DFT results

rev-vdW-DF2 with spin-orbit coupling gives a 6-layer stack of BN in Ab Bc Ab Bc Ca Bc stacking (stacking listed bottom to top, anions in uppercase) (remark: not checked against measurements) a contribution of layer 5 from the bottom to the conduction band minimum of 50 % and a contribution of layer 6 from the bottom to the conduction band minimum of 8 %. rev-vdW-DF2 with spin-orbit coupling gives 6L WSe<sub>2</sub> (AbA BcB AbA BcB CaC AbA) (stacking listed bottom to top, anions in uppercase) (remark: not checked against measurements) a contribution of layer 5 from the bottom to the conduction band minimum of 8 % and a contribution of layer 6 from the bottom to the conduction band minimum of 1 %.